First-principles data

| crystal | symmetry | system | method | remark | result |
|---|---|---|---|---|---|
| amorphous SiO2 with an OH coverage of 4.1 nm⁻² | - | etch step (*O)SiF3 + HF(g) + HF(g) → *OH + HF(g) + SiF4(g) (HF breaking the last Si-O back bond, with a second HF as the proton's relay; once the site has reacted with 2 HF), site with one Si atom initially bonded to three F (1.56, 1.57, 1.57 Å) and one O (1.60 Å), 1.45 nm² surface cell | rev-vdW-DF2//r2SCAN+rVV10 | r2SCAN+rVV10 missed its lab check on barriers; a higher saddle may lie on the way; one patch of a glass that a learned potential made; one site of one small amorphous model; the surface is metastable, as it has a lower form | activation barrier (from the adsorbed state) 0.88 eV; transition-state energy (relative to the separated reactants) -0.02 eV; reverse barrier (from the adsorbed products) 0.77 eV |
| two-atom system of uncharged As and Ta in free space | - | lowest state found, a positive value means Ta is the positive end of the dipole | scalar-relativistic r2SCAN | - | dipole moment (0.8 Å apart) 3.31 D; dipole moment (0.9 Å apart) 3.00 D; dipole moment (1 Å apart) 0.41 D; dipole moment (1.1 Å apart) 0.58 D; dipole moment (1.2 Å apart) -1.37 D; dipole moment (1.3 Å apart) -0.83 D |
| hexagonal cadmium(II) selenide | - | substitutional Sb impurity at the Se site | r2SCAN+rVV10 with HSE06 band edges + a polaron self-interaction correction | spin-orbit coupling matters here, and is left out; may be too deep; this method missed its lab check | transition level above valence band (0/-1) 0.97 eV; transition level below conduction band (0/-1) 0.61 eV |
| hydrogen interstitial near the heterointerface of an amorphous HfO2 film on amorphous InGaZnO4 | - | distance to interface 1 = 1.7 Å, in a-HfO2, CN(O) = 1 at q = +1, CN(O) = 1 at q = -1 | HSE | one site in one model; shallow levels aren't counted | stable charge across the gap of amorphous InGaZnO4 1 e |
| Ga2O3 with an amorphous structure | - | O atom (neighbours Ga at 1.80 Å (which has 4 O), Ga at 1.87 Å (3 O), Ga at 2.23 Å (5 O); 2.91 Å from the defect) at an O vacancy (charge +1; the missing O was bonded to 3 Ga; nearest metals Ga at 1.9 Å, Ga at 2.2 Å, Ga at 2.3 Å, Ga at 3.3 Å and Ga at 3.4 Å) | LAK on r2SCAN geometries | not checked against measurements; a learned potential made the glass; this form is never the stable one in HSE06 | isotropic ¹⁷O hyperfine coupling -54.4 MHz; principal ¹⁷O hyperfine value (smallest in size) -37.3 MHz; principal ¹⁷O hyperfine value (middle in size) -37.5 MHz; principal ¹⁷O hyperfine value (largest in size) -88.5 MHz |
| β-Si3N4(0001) with 6.0 OH and 6.0 NH per nm² | - | reaction O-H* + Ru(EtCp)(dmpd) → O-Ru(EtCp)* + Hdmpd (Ru(EtCp)(dmpd) = (2,4-dimethylpentadienyl)(ethylcyclopentadienyl)ruthenium), 1.50 nm² cell, gas at 10 Pa | transition-state theory on ωB97M-V//r2SCAN+rVV10 | not checked against measurements; the slab has a lower form | Arrhenius activation energy of desorption of the gaseous product (250 °C) 1.45 eV; log10 of the rate constant of desorption of the gaseous product in s⁻¹ (250 °C) 6.9 |
| gaseous Fe(iPr-fmd)3 | - | iPr-fmd: N,N'-diisopropylformamidinato | PBE0-D3(BJ) | a ground state's spin is unsure | shortest Fe-N distance (centre to ligand) 2.091 Å; longest Fe-N distance (centre to ligand) 2.120 Å; intrinsic atomic orbital charge on the central Fe 1.70 e; Bader charge on the central Fe 1.80 e |
| Si30C10O55H30 model of organosilicate glass (SiCOH) with a methyl-to-silicon ratio of 1:3 | - | reaction Si-O + H2O → Si-OH + H-O of one molecule with one Si-O bond, at the bond site of the lowest-energy saddle point identified | PBE0-D3(BJ) on r2SCAN+rVV10 geometries | barely checked against measurements; the glass is a bond-switching model; probably about 0.2 eV too low, to judge by coupled cluster on molecules | activation barrier (from the molecule's lowest state beside the bond) 0.97 eV |
| Co | P63/mmc | free-standing 0.85 nm diameter [0001] nanowire, 22 atoms per repeat | GGA-PBEsol | a lower magnetic state may have been missed | density of states at the Fermi level 1.25 states/(eV atom) |
| bare (100)-oriented silicon surface with asymmetric dimers in a primitive (2×2) pattern | - | C atom (in C3H9Si; bonded to 3 H and Si; one of 3 alike) of the adsorbed product of the step SiMe3(NMe2) → SiMe3* + NMe2*, 0.85 nm⁻² coverage | PBEsol ΔSCF on r2SCAN+rVV10 geometries | its lab check passed, but had no case like this; the product may have lower forms | core-level C 1s binding energy (from the vacuum level of the adsorbate-free surface, calibrated to one measured line) 289.22 eV |
| amorphous In-Ga oxide (In:Ga = 3:1) | - | O atom (neighbours In at 2.03 Å (which has 6 O), In at 2.06 Å (4 O), In at 2.39 Å (6 O), In at 2.42 Å (6 O); 2.51 Å from the defect) at an O vacancy holding two H (charge 0; as two H on metals; the missing O was bonded to 3 In; nearest metals In at 1.9 Å, In at 2.1 Å, In at 2.1 Å, In at 3.7 Å and In at 3.7 Å) | HSE06 ΔSCF on r2SCAN geometries | not checked against measurements; a learned potential made the glass | core-level O 1s binding-energy shift (relative to its element's mean in the defect-free film) -0.44 eV |
| HF-assisted Si-O hydrolysis step in aqueous etching of SiO2 (modeled by the Si(OSiH3)F2-OSiH3 cluster) | - | extra explicit waters: 3, etchant: 1 M, mechanism: associative | r2SCAN-D4/SMD//B3LYP-D4 | this method missed its lab check; in ωB97M-V/SMD it lies below a neighboring minimum, so is no barrier from that side | Gibbs energy of the third transition state relative to the separated reactants (H transfer, 25 °C) 50.2 kJ/mol |
| the gas-phase dissociation AlCl3(C2H4) → AlCl2(C2H4) + Cl | - | - | PBE0-D3(BJ)//ωB97X-D3(BJ) | not checked against measurements | bond dissociation energy at 0 K 4.24 eV |
| Mg substituting for one Si atom in the topmost atomic layer of Si-terminated C54 TiSi2(111) | - | magnesium atom shifts off its nominal site on relaxing, crystal axes a < b < c | r2SCAN+rVV10 on rescaled rev-vdW-DF2 geometries | the same calculation in rev-vdW-DF2 missed its lab check on pure metals; the clean surface is partly reconstructed | substitution energy (Mg taken from solid Mg, Si returned to solid Si) 0.30 eV; segregation energy (from the like site 4.4 Å deep, negative if this site is favored) -1.08 eV |
| oxygen vacancy near the a-Al2O3/β-Ga2O3(-201) interface | - | 1.1 Å into the β-Ga2O3 from interface 1, total charge 0, reaction: the O vacancy + H2 → 2 H on its cations | HISS + transition-state theory with a kT/h prefactor | one path at one site in one model; not checked against measurements | log10 of the zero-point-corrected reverse rate per second (at 125 °C) -5.5; log10 of the zero-point-corrected reverse rate per second (at 400 °C) 2.2 |
| fragmentation of surface-bound CNH into surface-bound NH and a carbon adatom on the (001) face of beta-Mo2N terminated by molybdenum and nitrogen | - | - | rev-vdW-DF2 | not checked against measurements; the program warned about an electronic state | reaction energy (each species adsorbed separately) -1.17 eV |